Calculated properties

r²SCAN+rVV10 run on OH-terminated α-cristobalite SiO2(101) bearing 4.9 single Si–OH groups per square nanometer, O atom (in Cl2H2O2W; bonded to H and W; accepting an H bond from O; one of 2 alike) of the adsorbed product of the step O-WCl3(OH)* + H2O → O-WCl2(OH)2* + HCl (earlier: WCl5 binds at O-H and loses Cl as HCl, then H2O replaces the grafted group's Cl with OH, releasing HCl), at a coverage of 0.61/nm² (remark: the product may have lower forms) finished: O–H bond length = 0.97 Å, O–W bond length = 1.93 Å, d(H···A) of the H-bond accepted from O = 1.73 Å, z coordinate relative to the highest non-hydrogen atom of the slab without adsorbate = 1.2 Å
r²SCAN+rVV10 run on hydroxylated α-Al2O3(0001) (15.3 bridging OH/nm²), surface O atom (bonded to H and Al, and to Al of the adsorbate; donating an H bond to O; 0.2 Å above the adsorbate-free surface's top heavy atom) beside the adsorbed product of the step O-AlMe2* + O → O-AlMe(CH2)* + OH (earlier: AlMe3 monomer binds at O-H and loses Me as CH4), at a coverage of 0.73/nm² (remark: the product may have lower forms) finished: O–H bond length = 0.99 Å, O–Al bond length = 1.89 Å, substrate–adsorbate bond distance d(O–Al) = 1.88 Å, H···O distance of the donated hydrogen bond = 1.82 Å